Simulation summary

We ran PBE on BiGaAsSb in R3m and found that its enthalpy of formation is 0.1 eV atom⁻¹.